Computed values

Calculations on LuF3 in P63/mmc with DFT-HSE06 (remark: doubtful: two programs disagree under PBEsol) yield a calculated Eg of 9.75 eV.

With PBEsol+D3, we obtain for LaBiIn2O6 in Pmn21 a calculated Eg of 2.73 eV.

Calculations on YCu2BiO2Se2 in Cmm2 (at 5 GPa) with GW (G0W0@r2SCAN) yield a calculated Eg of 1.96 eV.

With mBEEF, we obtain for NaAlSe2 in I-42d (remark: doubtful: it relaxed to a cell whose proportions differ from the given one's by over 8%) a calculated Eg of 3.77 eV.

With HSE06+D3, we obtain for XeBr2 in I4/mmm a calculated Eg of 3.42 eV.

With rMS-RPBEl, we obtain for CdSn4Se5 in I4/m (+0.75% biaxial strain in the (001) plane) (remark: doubtful: so small a gap may close between the k-points) a calculated Eg of 0.09 eV.

Calculations on YPt2B2C in I4/mmm (+1% strain applied along the [001] axis) with HISS+SOC yield a calculated Eg of 0.00 eV. In the lab, unstrained YPt2B2C (LuNi2B2C type, I4/mmm) shows a band gap of 0 eV (a metal, no gap).

With DFT-HSE06, we obtain for Na2PbSiSe4 in I-42m (constrained to the Na2BaSiSe4 lattice) a calculated Eg of 2.36 eV.

Calculations on RbGaBiH in P3m1 with HSEsol yield a calculated Eg of 0.39 eV.

Calculations on BaYFe2O5 in P4/mmm with PBEsol+DMFT (remark: not the ground state) yield a calculated Eg of 0.00 eV.

With HSE12s+SOC, we obtain for Ir4Al5 in P-1 (constrained to the Ag4Al5 lattice) a calculated Eg of 0.00 eV.

With HSE06+D3(BJ), we obtain for NbSn2Se6 in C2/m (at 1.5 GPa) a calculated Eg of 0.00 eV.

With DFT-HSE06, we obtain for Ag3LaAs2 in P-3m1 a calculated Eg of 0.44 eV.

With HISS, we obtain for 1T-SiTe2 (-2.4% strain applied along the [1-100] axis) a calculated Eg of 0.00 eV.

Calculations on NiAu4 in I4/mmm with DFT-PBEsol yield a calculated Eg of 0.00 eV.

Calculations on ZnHfN2 in I41/amd with DFT-r2SCAN yield a calculated Eg of 1.48 eV.